Simulation summary

| compound | system | theory | remark | result |
|---|---|---|---|---|
| a-InGaZnO₄ (cooling rate 270 K/ps) | Ga atom (with a share of the trapped electrons; neighbours O at 1.86, 1.95 and 1.98 Å; nearest metal Ga at 2.45 Å; 1.48 Å from the defect) at an O vacancy (charge 0; the missing O was bonded to 1 In and 2 Ga; nearest metals Ga at 1.4 Å, Ga at 1.5 Å, In at 2.3 Å, In at 3.3 Å and In at 3.7 Å) | HSE06 ΔSCF on r²SCAN geometries | not checked against measurements; a learned potential made the glass; includes a lasting rearrangement of the glass | Ga 2p core-level shift (CLS) from the mean Ga binding energy in the pristine film 0.06 eV |
| adlayer of Cp on Mo/N-terminated β-Mo2N(001) | 1.62 nm² cell | optB88-vdW//rev-vdW-DF2 | not checked against measurements; a forced packing, past saturation; the program warned about an electronic state | integral formation energy per adsorbate at 4.3 nm⁻², CH₄(g)/H₂(g) references 4.69 eV; integral formation energy per adsorbate at 5.6 nm⁻², CH₄(g)/H₂(g) references 5.33 eV |
| the third transition state in the aqueous cleavage of the Si-O bond of SiF3-OH by water | 3 further explicit waters, in pure water, associative path; at this point: H transfer | B3LYP-D4/C-PCM | - | Si–O(leaving group) distance 1.698 Å; absolute value of the imaginary frequency 414 cm⁻¹ |
| SiO₂ (amorphous, dried, strained and exposed Si, free OH: 1.4/nm²) | C atom (in C11H13Hf; bonded to H, 2 C and Hf; one of 10 alike) of reacted HfCp2Me2 (split into C11H13Hf (on O) and CH3 (on Si)), coverage 0.69 per nm² | r²SCAN ΔSCF on r²SCAN+rVV10 geometries | its lab check passed, but had no case like this; one small patch, and a learned potential made the glass; the surface is metastable, as it has a lower form; other products may be lower | binding energy E_b of the carbon 1s level with respect to the vacuum level of the surface without adsorbates (calibrated to one measured line) 290.23 eV |
| Bi(OtBu)3 adsorbed on hydroxylated α-Al2O3(0001), with 15.3 bridging OH per nm² | coverage 0.73 per nm², intact | r²SCAN+rVV10 | - | shortest bond from adsorbate Bi to surface O 2.61 Å; minimum H-bond length, surface O-H···O (H···acceptor distance) 1.70 Å; largest change in Bi-O bond length on adsorption 0.092 Å |
| amorphous Si₃N₄ surface with 4.3 NH₂ nm⁻² and 4.3 NH nm⁻² | reaction C4H7O2* + H2 → nPrCOOH + H* at a full inhibitor layer of butanoic acid (bound by nPrCOOH + NH2* → C4H7O2* + NH3; 4.3 per nm²), 1.16 nm² cell, gas at 10 Pa | transition-state theory on rev-vdW-DF2//r²SCAN+rVV10 | r2SCAN+rVV10 missed its lab check on layers' densities and losses; its edge-sharing tetrahedra may be unusually reactive; one patch of a glass that a learned potential made; the slab has a lower form | Arrhenius E_a of the reaction from the adsorbed state at 250 °C 1.81 eV; log10 of the first-order rate constant for reaction of the adsorbed species, in s⁻¹, at 250 °C -7.6; base-10 logarithm of the reverse rate coefficient in s⁻¹ at 250 °C -0.4; activation energy from the local Arrhenius slope for gaseous product desorption at 250 °C 0.66 eV; decadic logarithm of the rate constant for release of the gaseous product from the surface in s⁻¹ at 250 °C 11.2; lg of the reactive collision probability at the surface at 250 °C -20.1 |
| aqueous [NbO(OH)(H2O)4]²⁺ | distorted octahedral, singlet | ωB97M-V/SMD//B3LYP-D4 with no outer waters | - | Nb–oxo bond order (Wiberg) 2.00; Wiberg bond order of the Nb–hydroxide bond 1.07; smallest Wiberg bond order among the Nb–OH2 bonds 0.23; max Wiberg BO for Nb–aqua bonds 0.43 |
| tetragonal polymorph of Hf₀.₅Zr₀.₅O₂ (P42/nmc) | clamped to the polar phase's (101) plane at +1% biaxial strain, in its own lowest orientation, one quasi-random Hf16Zr16O64 cell | r²SCAN+rVV10 | - | density 8.265 g/cc; effective frequency of the polar phonons 174 cm⁻¹ |
| COS on clean Co(0001) | coverage 1.19 per nm², intact | r²SCAN+rVV10 | at best metastable, as a reacted form is lower in r2SCAN+rVV10 | Q_Bader(adsorbate), net -0.04 e; Φ(with adsorbate) − Φ(without adsorbate) -0.46 eV; magnitude of the net Hirshfeld spin moment on the adsorbate 0.04 Bohr magnetons |
| a 3-atom Mo cluster on TiN(111), with a full layer of NH in the places of the next N | - | r²SCAN+rVV10 | an idealized termination; this method missed its lab check; reactions weren't searched for, so a lower one may exist | energy of the surface-bond-breaking configuration relative to the lowest-energy intact configuration -2.88 eV |
| Pca2_1 HfO₂:Sn with 3.12% Sn on the cation sublattice and 3.12% uncompensated O vacancies on the O sublattice | stress-free, one quasi-random Hf31SnO62 cell | r²SCAN+rVV10 | not checked against measurements | unit-cell parameter a 5.238 Å; cell parameter b 5.009 Å; unit-cell edge c 5.050 Å |
| In2O3 (Ia-3) with Mo on 6.25% of the In sites (1.9×10²¹ cm⁻³) | periodic array of neutral dopants, site beside 6 O, at the undoped r2SCAN lattice, site symmetry -3, no spin-orbit coupling | r2SCAN meta-GGA | not checked against measurements; another form is close in energy, and other methods may prefer it; dopant states pin the Fermi level, so the carrier count is an estimate | energy shift upon doping of the lowest majority-spin level of the split conduction band minimum 0.088 eV; spectral weight of the lowest majority-spin level of the split conduction band minimum 88 %; shift of the second-lowest majority-spin component of the split CBM relative to the undoped CBM 0.581 eV; spectral weight of the second-lowest level into which the conduction band edge splits (majority spin) 9 % |
| HfO₂ (polar orthorhombic, Pca2_1) co-doped with Y on 6.25% and Ce on 3.12% of cation sites, with charge-compensating vacancies on 1.56% of the O sublattice | stress-free, one quasi-random Hf29Y2CeO63 cell, uniform polarization reversal through the tetragonal structure | r²SCAN+rVV10 | this method missed its lab check; real films switch at far lower fields | forward intrinsic coercive field (maximum-slope estimate from the switching path) 14.2 MV/cm; E_c (intrinsic, max. path slope, backward) 11.2 MV/cm |
| interstitial B at the (113) twin boundary in C54 TiSi2 | one solute atom per 0.72 nm², with a the shortest axis and c the longest | RPBE | not checked against measurements; the fracture surfaces are metastable | Rice-Wang ΔW_sep per solute, most favorable free-surface site on either side of the fracture (< 0 embrittling) -0.52 eV |
| beryllium- and hafnium-codoped wurtzite AlN, with 12.5% and 12.5% of cation sites occupied, respectively | stress-free, one quasi-random Al36Be6Hf6N48 cell | r2SCAN meta-GGA | the same calculation in r2SCAN+rVV10 missed its lab check | high-frequency dielectric constant perpendicular to the c axis 4.69; ion-clamped dielectric constant parallel to c 4.94 |
| amorphous indium gallium zinc oxide with an atomic ratio of In:Ga:Zn = 1:1:2 | O atom (bonded to 1 In and 3 Zn; 3.02 Å from the defect) at interstitial H (charge -1; as a hydroxyl; nearest metals Zn at 2.5 Å, In at 2.6 Å, Zn at 2.6 Å, Zn at 2.9 Å and Zn at 3.0 Å) | LAK on r²SCAN geometries | such values missed their lab check; a learned potential made the glass; it may ionize in a larger cell; metals trap two of the electrons, and in HSE06 such forms are almost never as stable as charge +1; includes a lasting rearrangement of the glass | ¹⁷O NMR quadrupolar coupling parameter C_Q -4.74 MHz |